First-principles data

formula	method	remark	terrace hopping rate per path at 25 °C [s⁻¹]	terrace hopping rate per path at 100 °C [s⁻¹]	terrace hopping rate per path at 250 °C [s⁻¹]	terrace hopping rate per path at 400 °C [s⁻¹]
one Pt adatom at the triangular-microfaceted B step of the Cu(111) surface	transition-state theory on PBEsol with r2SCAN+rVV10's prefactor	the same calculation in r2SCAN+rVV10 missed its lab check on barriers; the adatom is metastable, as it's lower once it enters or rearranges the surface; only a scale, as the barrier is under 3 kT	2.4e+11	3.3e+11	4.9e+11	6e+11